Computed values

With LDA, we obtain for (Ca, Zr)-codoped w-AlN with Ca on 16.7% and Zr on 16.7% of cation sites ((0001)-oriented film at 0% epitaxial strain, biaxial, one Al32Ca8Zr8N48 special quasirandom structure, uniform switching through the hexagonal layered (h-BN-type) phase) (remark: the same calculation in r2SCAN+rVV10 missed its lab check; real films switch at far lower fields) an intrinsic switching field from the maximum slope of the energy path, forward of 24.7 MV/cm and an intrinsic Ec from the steepest slope of the path (backward) of 24.9 MV/cm.
With HISS, we obtain for H interstitial defect in amorphous SnO2 (mean of the values at the individual sites) (remark: a learned potential made the glass; not checked against measurements; leaves out levels buried in the valence band, so may be too shallow; some of its traps are shallow in r2SCAN, and may ionise in a larger cell) an occupied Kohn–Sham defect level relative to the CBM, q = -1, hydroxyl beside two trapped electrons of -1.46 eV.
Calculations on a Hf atom occupying an Y lattice site in cubic yttrium oxide (charge 0, spin 1/2, on the Y site with 6 O at a mean 2.28 Å, about C1 symmetry, nucleus: Hf with 6 O at 2.06 to 2.14 Å, part of the defect, 3.5 Å from the atom with the most spin) with HSE06 (remark: hardly checked against measurements for such a metal; the isotropic part lacks core polarization) yield a smallest-magnitude principal value of the ¹⁷⁷Hf hyperfine tensor of 16.3 MHz, a ¹⁷⁷Hf HFC principal value Aii (second largest in magnitude) of 16.4 MHz and a hafnium-177 hyperfine interaction tensor eigenvalue farthest from zero of 17.0 MHz.
Calculations on a H–Ti defect pair (H(i)–Ti(Mg)) in rock-salt magnesium oxide (most stable geometry for each charge state) with r²SCAN (remark: not checked against measurements) yield a (+1/0) thermodynamic transition level above the valence band edge of 3.50 eV, a pressure coefficient of ε(+1/0) − EV of 14 meV/GPa and a pressure coefficient of the depth of the (+1/0) charge transition level below the conduction band edge of 48 meV/GPa.